Computed values

With PBEsol+DMFT, we obtain for trigonal Ga3Mn2 (space group P-3m1) (biaxial ε_∥ = -2.4%, (0001) plane) a largest lasting moment of a d shell in the paramagnet of 1.658 μB, a largest instantaneous moment of a d shell of 2.477 μB and a mass enhancement of the quasiparticles of 3.578.
Calculations on InSbSe (space group Cm) with SCAN0 yield a calculated smallest direct gap of 2.660 eV.
With DFT-r2SCAN, we obtain for monoclinic Sn3Hg3Se4Te2 (space group C2/m) a lattice constant a of 13.19 Å, a lattice constant b of 6.067 Å, a lattice constant c of 8.463 Å, a density of 7.831 g/cm³, a mean distance to the nearest neighbour of 2.912 Å and a β of the conventional cell of 106.8 °.
With DFT (LDA), we obtain for tetragonal ZnMgO2 (space group I-42d) an electron effective mass of 0.27 electron masses.